Task: estimate the r²SCAN result for Mg2CdO3 (space group P-3m1).
Answer: lattice constant a 3.080 Å, lattice constant c 7.702 Å, density 5.486 g/cm³ and mean distance to the nearest neighbour 2.158 Å